Task: estimate the binary-encounter-Bethe (BEB) theory on Hartree-Fock orbitals with an ωB97M-V threshold result for gaseous GeHF3 (name: trifluorogermane) (remark: not checked against measurements).
Answer: Maxwellian-averaged ionization rate coefficient at an electron temperature of 2 eV 9.9e-18 m³/s, Maxwellian-averaged ionization rate coefficient at an electron temperature of 3 eV 1.8e-16 m³/s, Maxwellian-averaged ionization rate coefficient at an electron temperature of 5 eV 2.4e-15 m³/s and Maxwellian-averaged ionization rate coefficient at an electron temperature of 10 eV 2.1e-14 m³/s

Q: What does rev-vdW-DF2 give for the cyclo[C(CH₂CH₃)CHCH(O)CHCH] surface species on ruthenium (10-11)?
A: The d(C_ads–Ru_surf), shortest is 2.13 Å, the d(O_ads–Ru_surf), shortest is 2.08 Å, the length of the longest C-C bond within the adsorbed species is 1.53 Å and the C–O bond distance in the adsorbate is 1.45 Å.

Q: What does HSE06 on r2SCAN geometries give for an O atom (bonded to 1 Ga and 2 Zn; 3.21 Å from the defect) at an O vacancy holding one H (charge -1; as H on metal; the missing O was bonded to 2 In and 1 Ga; nearest metals In at 1.9 Å, Ga at 1.9 Å, In at 2.1 Å, Zn at 3.9 Å and Zn at 3.9 Å) in low-density a-InGaZnO₄ (ρ = 5.53 g/cm³) (remark: such values missed their lab check; a learned potential made the glass; metals trap two of the electrons, and in HSE06 such forms are almost never as stable as charge +1)?
A: The C_Q(¹⁷O) is -4.78 MHz.

Q: What does DFT-r2SCAN give for a Zn atom (bonded to 5 O; 3.58 Å from the defect) at an O vacancy holding one H (charge +1; as H on metal; the missing O was bonded to 4 Zn; nearest metals Zn at 1.8 Å, Zn at 1.8 Å, Zn at 2.4 Å, Zn at 2.9 Å and Zn at 3.1 Å) in amorphous In-Zn oxide (In:Zn = 1:5) (remark: not checked against measurements; a learned potential made the glass; without the cell's charged background, about 0.2 eV higher per unit of positive charge; with the core hole its sign may differ)?
A: The initial-state ΔBE(Zn 1s) vs. the Zn mean in the defect-free film is -0.36 eV and the initial-state contribution to the Zn 1s binding energy shift, referenced to the same atom with no defect present is -0.07 eV.

Q: What does r2SCAN-D4//ωB97X-D3(BJ) give for the gas-phase dissociative ionization e⁻ + GeH2(NMe2) → GeH2 + NMe2⁺ + 2 e⁻ (remark: not checked against measurements; a ground state's spin is unsure; the ion is taken intact, though it has a lower isomer)?
A: The thermochemical threshold E_th(0 K) is 10.77 eV.

Q: What does transition-state theory on rev-vdW-DF2//r2SCAN+rVV10 give for MoCl5 adsorbed on a full inhibitor layer of butylphosphonic acid (bound by BuPO3H2 + OH* → PC4H10O3* + H2O; 3.4 per nm²), less one molecule per cell, on amorphous SiO₂ with 4.1×10¹⁴ OH/cm² (1.45 nm² cell) (remark: not checked against measurements; one patch of a glass that a learned potential made; the slab has a lower form; with estimated vibrations)?
A: The k_B T² d ln k_des/dT for molecular desorption at 400 °C is 1.47 eV, the log10[k_des,mol (s⁻¹)] at 250 °C is 3.4, the log10[k_des,mol (s⁻¹)] at 400 °C is 6.6 and the log10[k_des,mol (s⁻¹)] at 550 °C is 8.6.

Q: What does CCSD(T)//ωB97X-D3(BJ) give for the gas-phase dissociative electron attachment e⁻ + TiF2(OH) → TiF2⁻ + OH (remark: not checked against measurements)?
A: The thermochemical threshold E_th(0 K) is 4.25 eV.

Q: What does r2SCAN+rVV10 give for a freestanding (100)-oriented tetragonal HfO₂ (P42/nmc) thin film with a thickness of 8 cation layers (indexed on a 3.6 × 3.6 × 5.2 Å cell, with 3 × (O replaced by NH) on each face per 37 Å² cell) (remark: not checked against measurements; it may have no barrier to the lower form; only metastable)?
A: The surface energy (mean of both faces, relative to the crystal and free NH3 and H2O at 0 K) is 3.09 J m⁻², the relative energy (references: monoclinic P21/c bulk, free NH₃ and free H₂O, 0 K) is 1015.5 meV per cation and the E_rel with respect to the lowest minimum located for this film is 37 meV per cation.

Task: estimate the RPBE//rev-vdW-DF2 result for the reaction Me-amd* → CH3CNCH3* + CH3N* on Si-terminated IrSi(011) (axes b < a < c) (Me-amd: N,N'-dimethylacetamidinate) (remark: not checked against measurements).
Answer: reaction energy E_rxn, non-interacting separate adsorbates 0.88 eV

Task: estimate the ωB97M-V//ωB97X-D3(BJ) result for gaseous SO2F2 (name: sulfuryl fluoride).
Answer: energy change of the cation on relaxation from the neutral geometry -0.52 eV

Q: What does DFT (LDA) give for polar orthorhombic (Pca21) Hf0.75Zr0.25O2 with uncompensated vacancies on 6.25% of the O sites (stress-free, one quasi-random Hf24Zr8O60 cell) (remark: not checked against measurements)?
A: The computed band gap (counting any defect levels) is 0.78 eV.

Task: estimate the HISS result for an N dangling bond (backed by two Si) with added H near the interface of SiO2 on Si3N4 (2.9 Å into the amorphous Si3N4 from interface 2) (remark: one site in one model; a lower structure may be missing; not checked against measurements).
Answer: ΔE of the passivation reaction with H₂ molecules as reference, E_F = midgap of a-Si₃N₄ (ΔE < 0 exothermic) -1.93 eV

Task: estimate the r2SCAN on HSE06 geometries result for P on N's site in wurtzite GaN [P63mc] (charge +1, spin 1/2, about C1 symmetry, nucleus: Ga with 4 N at 1.92 to 1.97 Å, 4.98 Å from the atom with the most spin) (remark: the isotropic part lacks core polarization; in a test radical the isotropic part was over 25% off the all-electron value).
Answer: A_iso(⁶⁹Ga) -25.5 MHz and dipolar hyperfine coupling T(⁶⁹Ga) (A∥ = A_iso + 2T) 3.65 MHz

Q: What does DFT-HSE06 give for a Fe_Zr center in m-zirconium(IV) oxide (charge 0, spin 2, about C1 symmetry, nucleus: O with 1 Fe at 2.00 Å and 3 Zr at 2.20 to 2.36 Å, 2.0 Å from the atom with the most spin) (remark: the ground state is unsure)?
A: The smallest-magnitude principal value of the ¹⁷O hyperfine tensor is 0.84 MHz, the intermediate-magnitude principal value of the ¹⁷O hyperfine tensor is -5.06 MHz, the ¹⁷O HFC principal value A_ii (greatest in magnitude) is -6.41 MHz and the core-polarisation term of the isotropic ¹⁷O HFCC is -0.98 MHz.

Q: What does HSE06 ΔSCF on r2SCAN+rVV10 geometries give for a surface O atom (bonded to Sn, and to Si of the adsorbate; accepting an H bond from O; level with the adsorbate-free surface's top heavy atom) beside the adsorbed product of the step O-H* + SiMe3(NMe2) → O-SiMe3* + HNMe2 on hydroxylated rutile SnO2(110), with 4.7 terminal OH and 4.7 bridging OH per nm² (coverage 0.78 per nm²) (remark: its lab check passed, but had no case like this; the product may have lower forms)?
A: The BE(O 1s) relative to E_vac of the surface prior to adsorption (single-line experimental calibration) is 535.70 eV and the O 1s BE shift from the substrate signal is -0.33 eV.

Q: What does DD-RSH-CAM give for a Clᵢ center in HfSiO₄ (hafnium(IV) silicate) [No. 141] (remark: a lower state may be missing; this method missed its lab check on levels)?
A: The spectral width of the emission at room temperature (e⁻ capture, initial q = 0) is 0.91 eV.